First-principles data

Crystal & Symmetry & Case & Method & Remark & Result \\
\hline
trigonal RbFeCoH6 & P3m1 & NSP calculation & DFT-r2SCAN & - & atomic volume 14.5 Å^3/atom \\
rhombohedral AgZnScSe3 & R3m & - & r2SCAN, at 0 K, by one route & - & spontaneous polarization Ps 4.7 μC/cm² \\
orthorhombic ScOBr & Pmmn & - & r2SCAN, of the electrons alone, at long wavelengths & - & index of refraction 1.915; optical anisotropy Δn 0.218 \\
tetragonal Na3TaS4 & P-42_1c & - & r2SCAN+rVV10 & - & mass density 3.48 g/cm^3; energy above the lowest-energy combination of other phases 19 meV per atom; energy of cohesion 4.33 eV atom⁻¹ \\
SbSeS & P3m1 & - & DFT-PBEsol & - & formation energy from the elements -0.14 eV atom⁻¹ \\
trigonal HfZnAs2 & P3m1 & - & DFT-HSE06 & - & mass density 7.51 g/cm^3 \\
tetragonal CuGaCl4 & P-42c & - & the Bethe-Salpeter equation (on r2SCAN's bands) & - & Bethe-Salpeter binding energy Eb of the first singlet exciton 0.757 eV; first bright exciton energy above S1 0.000 meV; total oscillator strength of the first bright excitonic transition 0.25 per nm³; polarization-maximized oscillator strength of the lowest bright excitonic transition 0.4 per nm³; energy of the lowest singlet exciton relative to the lowest triplet 127.5 meV \\
hexagonal RbKNa2Te4 & P-6m2 & - & DFT-r2SCAN & - & computed EP at the smallest direct gap 0.00 eV \\
cubic Cs2AcIO6 & Fm-3m & - & DFT-HSE06 & - & computed minimum direct energy gap 4.42 eV; mass density 6.95 g/cm^3; energy above the lowest-energy combination of other phases -19 meV per atom \\
trigonal CaBe2Sb2 & P-3m1 & - & G0W0 from r2SCAN & - & smallest direct energy gap from single-shot GW with r²SCAN orbitals and eigenvalues 2.02 eV; difference between the direct and fundamental band gaps (G0W0 from r2SCAN) 0.92 eV \\
tetragonal Cu2GaBSe4 & I-4 & - & DFT-r2SCAN & - & conduction-band density of states effective mass 0.14 m_0; m*e along the lightest axis 0.15 m_0; largest principal value of the conduction-band effective mass tensor 0.15 m_0; splitting between the lowest and next conduction bands at the conduction band minimum 0.73 eV; DOS effective mass md* for holes 1.22 m_0; effective hole mass mh* along the direction of smallest mass 0.68 m_0 \\
orthorhombic TlCuHfSe3 & Cmcm & - & a calculation of effective masses (r2SCAN on HSE06's structure, without spin-orbit coupling) & or more & mh* along the heaviest direction 50 m_0 \\